Computed values

Calculations on PdNb2C (R-3m) with DFT-PBEsol yield a bulk modulus of 218 GPa. Calculations on MnAgO2 (C2/m) (-1% isotropic strain within the (100) plane) with DFT-r2SCAN (remark: not the ground state) yield a lowest optical phonon at the zone centre (negative if imaginary) of 77.59 cm⁻¹. Calculations on ZnCu2I2Cl2 (Cmm2) with DFT-PBEsol yield a static dielectric constant of 7.1. With DFT-PBEsol, we obtain for ordered In0.5Al0.25Ga0.25O (C2) a mean distance from the O site to its 2 nearest neighbours of 1.843 Å. Calculations on Mo2TaTi (Pmmm) with DFT-r2SCAN yield a formation energy of -0.06 eV per atom. Calculations on tungsten(VI) oxytetrachloride (WOCl4) (I4) (+0.5% isotropic strain within the (001) plane) with DFT-HSE06 yield a calculated band gap of 2.57 eV. Calculations on AgZr2Sc2 (I4/mmm) with MACE-MPA-0 (machine-learned potential) yield a formation energy of -0.11 eV per atom. With AM05, we obtain for InPbCsCl6 (P312) (remark: doubtful) a hole mass (harmonic mean over directions) of 7.788 m_e. Calculations on titanium monotelluride (TiTe) (Pnma) with TPSS yield a density of states within about 0.4 eV of the Fermi level of 0.751 states/eV per atom. Calculations on Zn4Cd3O7 (R3m) with DFT-HSE06 yield a calculated smallest direct gap of 1.313 eV and a hole mass (harmonic mean over directions) of 0.886 m_e. Calculations on Mo3HfS5Te3 (P3m1) with rVV10 yield an elastic constant C13 of 15.22 GPa, an elastic constant C33 of 59.73 GPa, an elastic constant C44 of 11.70 GPa, a largest spin moment on one atom of 0.126 μB and a Poisson's ratio (Hill average) of 0.289. Calculations on SbAu3 (Pmmn) with DFT-PBEsol yield a lowest optical phonon at the zone centre (negative if imaginary) of 14.90 cm⁻¹. Calculations on Al4Ta2Sc (I4/mmm) with DFT-HSE06 yield a volume of 17.6 Å³ per atom. Calculations on Nb2HfO4 (I41/amd) (using the HfV2O4 cell parameters) with DFT-PBEsol yield a density of states within about 0.4 eV of the Fermi level of 0.271 states/eV per atom. Calculations on Sc3CPb (Pm-3m) with PET-OMAD-S (machine-learned potential) yield a shear modulus (Hill average) of 78.74 GPa, a Young's modulus (Hill average) of 186.1 GPa, an elastic constant C11 of 219.7 GPa, an elastic constant C12 of 36.16 GPa, an elastic constant C44 of 71.07 GPa and a Poisson's ratio (Hill average) of 0.181. With BEEF-vdW, we obtain for A15 tungsten a lowest optical phonon at the zone centre (negative if imaginary) of 98.18 cm⁻¹. With DFT-PBEsol, we obtain for BiEu2Na3S6 (C2/m) a Poisson's ratio (Hill average) of 0.258, a longitudinal speed of sound in a polycrystal of 4.024 km/s, a transverse speed of sound in a polycrystal of 2.298 km/s and an elastic Debye temperature of 266.6 K. Calculations on Pd5PtGeSi2 (Amm2) with MACE-MPA-0 (machine-learned potential) yield a volume of 14.9 Å³ per atom. With r2SCAN+rVV10, we obtain for Ti2VHfS8 (P3m1) a volume of 19.6 Å³ per atom. Calculations on GaFe5 (Cmmm) (-1.6% isotropic strain within the (001) plane) with DFT-r2SCAN yield a lowest optical phonon at the zone centre (negative if imaginary) of 121.7 cm⁻¹. Calculations on Hf2TiS6 (C2/m) with rVV10 yield a calculated band gap of 0.40 eV. Calculations on Rh2SbAsSe2 (P21) with DFT-PBEsol yield a volume of 18.5 Å³ per atom. With DFT-PBEsol, we obtain for SnRbS2F (P21/m) a calculated band gap of 1.73 eV. Calculations on ordered Si0.5Ge0.5 (Imm2) with DFT-HSE06 yield a volume of 22.5 Å³ per atom.